First-principles data

cubic silicon (Si) (Fd-3m), C substituting for Si at an extrinsic stacking fault (ESF) on (111), q = 0, with respect to the same defect in the bulk
functional: r2SCAN (VASP)
remark: not checked against measurements
relative energy of the site with local cubic stacking at a distance of 1.2 Å from the middle of the fault: 0.024 eV
segregation energy in a hexagonally stacked layer 2.0 Å from the fault centre: 0.052 eV
segregation energy in a hexagonally stacked layer 4.3 Å from the fault centre: 0.057 eV
relative energy of the site with local cubic stacking at a distance of 5.1 Å from the middle of the fault: 0.004 eV
relative energy of the site with local cubic stacking at a distance of 13.8 Å from the middle of the fault: 0.000 eV